DFT results

compound & symmetry & case & theory & remark & result & experiment \\
\hline
Al2Rh & P4/mmm & on the lattice of Al2Cu & GGA-PBEsol & - & density of states within about 0.2 eV of the Fermi level 0.420 states/eV per atom; mean Fermi velocity 7.304 10⁵ m/s & - \\
NiCuIn & P6$_3$/mmc, No. 194 & - & GGA-PBE & - & density of states within about 0.2 eV of the Fermi level 0.483 states/eV per atom & - \\
γ-TiAl & P4/mmm & - & GGA-PBE & - & density of states within about 0.2 eV of the Fermi level 0.918 states/eV per atom; mean Fermi velocity 3.637 10⁵ m/s; shear modulus (Hill average) 69.97 GPa; Young's modulus (Hill average) 174.2 GPa; elastic constant C11 197.1 GPa; elastic constant C12 60.32 GPa & TiAl (L1_0 (gamma), P4/mmm): Young's modulus 176.9 GPa (polycrystal, 298 K, single-phase, composition off-stoichiometric, as extruded, tensile test); TiAl (γ, P4/mmm): shear modulus 70.1 GPa \\
SrVSb2 & I4/mmm & on the lattice of SrVBi2 & GGA-PBEsol & - & density of states within about 0.2 eV of the Fermi level 0.671 states/eV per atom; largest spin moment on one atom 2.400 μB & - \\
ordered Sn$_{0.4}$Si$_{0.6}$ & R-3m, No. 166 & in the Ge$_2$Si$_3$ lattice & GGA-PBEsol & - & density of states within about 0.2 eV of the Fermi level 0.148 states/eV per atom & - \\
WP$_2$ (tungsten diphosphide) & I4/mmm, No. 139 & in the WAs$_2$ lattice & GGA-PBE & - & density of states within about 0.2 eV of the Fermi level 0.746 states/eV per atom; mean Fermi velocity 4.997 10⁵ m/s & - \\
HfWO$_5$ & Amm2, No. 38 & - & PW91 & - & density of states within about 0.2 eV of the Fermi level 0.094 states/eV per atom & - \\
LiAg$_2$Al & Fm-3m, No. 225 & - & PBE+D3 & - & density of states within about 0.2 eV of the Fermi level 0.264 states/eV per atom; mean Fermi velocity 12.45 10⁵ m/s & - \\
CuGeO$_2$ & P4/nmm, No. 129 & in the SnGeO$_2$ lattice & r²SCAN+rVV10 & - & density of states within about 0.2 eV of the Fermi level 0.243 states/eV per atom & - \\
AuInO2 & R-3m & -1% uniaxial strain along [11-20] & SCAN & - & density of states within about 0.2 eV of the Fermi level 0.102 states/eV per atom & - \\
TiNiSi$_4$ & Amm2, No. 38 & - & LAK & doubtful: the average over energy may be far from the value at the Fermi level itself, and can even change the other way & density of states within about 0.2 eV of the Fermi level 0.503 states/eV per atom & - \\
CoSi (cobalt monosilicide) & F-43m, No. 216 & - & GGA-PBE & - & density of states within about 0.2 eV of the Fermi level 0.536 states/eV per atom; energy relative to the P213 structure 975.5 meV/atom & - \\
TaNiAl$_2$ & I4/mmm, No. 139 & at p = 1.5 GPa & GGA-PBEsol & - & density of states within about 0.2 eV of the Fermi level 0.801 states/eV per atom; mean Fermi velocity 2.709 10⁵ m/s & - \\
FePtPdNi & Pmmm, No. 47 & - & GGA-PBEsol & - & density of states within about 0.2 eV of the Fermi level 0.846 states/eV per atom; mean Fermi velocity 3.029 10⁵ m/s; spin polarisation near the Fermi level -56.11 %; largest spin moment on one atom 3.137 μB & - \\
TaWC$_2$ & P4/mmm, No. 123 & -1.5% equibiaxial strain in (001) & RPBE & - & density of states within about 0.2 eV of the Fermi level 0.387 states/eV per atom; mean Fermi velocity 8.508 10⁵ m/s & - \\
Nb2Cr2CN & P4mm & -1.5% biaxial strain in the (001) plane & DFT-LDA & - & density of states within about 0.2 eV of the Fermi level 0.369 states/eV per atom; energy relative to the unstrained cell 11.49 meV/atom; mean in-plane stress, positive in tension -11.75 GPa & - \\
W$_3$TaSi$_5$ & Cm, No. 8 & - & LDA (VWN) & - & density of states within about 0.2 eV of the Fermi level 0.379 states/eV per atom & - \\
BiSbN2Cl2 & Cmmm & - & rSCAN & doubtful & density of states within about 0.2 eV of the Fermi level 0.244 states/eV per atom & - \\
PtCd$_2$ & Fm-3m, No. 225 & - & GGA-PBE & - & density of states within about 0.2 eV of the Fermi level 0.307 states/eV per atom; mean Fermi velocity 10.57 10⁵ m/s; shear modulus (Hill average) 15.40 GPa; Young's modulus (Hill average) 43.48 GPa; elastic constant C11 102.0 GPa; elastic constant C12 71.37 GPa & - \\
HfMoS$_4$ & Pm, No. 6 & -2% equibiaxial strain in (001) & PBE+D3(BJ) & - & density of states within about 0.2 eV of the Fermi level 0.520 states/eV per atom; energy relative to the unstrained cell 10.98 meV/atom; mean in-plane stress, positive in tension -4.644 GPa & - \\
Nb$_2$Co$_3$Ag & R-3m, No. 166 & ε = -1.5% along [1-100], all other strain components zero & GGA-PBE & - & density of states within about 0.2 eV of the Fermi level 1.581 states/eV per atom; spin polarisation near the Fermi level -19.56 %; largest spin moment on one atom 1.313 μB; energy relative to the unstrained cell 3.446 meV/atom; uniaxial stress, positive in tension -4.607 GPa & - \\
RuCu$_2$Al$_6$ & I4/mmm, No. 139 & at p = 4.5 GPa & r2SCAN meta-GGA & - & density of states within about 0.2 eV of the Fermi level 0.398 states/eV per atom & - \\
InGaNAs & R3m, No. 160 & uniaxial [11-20] strain of +1.5% & GGA-PBEsol & - & density of states within about 0.2 eV of the Fermi level 0.298 states/eV per atom; energy relative to the unstrained cell 0.771 meV/atom; uniaxial stress, positive in tension 0.724 GPa & - \\
NbPbS$_2$ & P6$_3$/mmc, No. 194 & - & GGA-PBE & - & density of states within about 0.2 eV of the Fermi level 0.327 states/eV per atom & - \\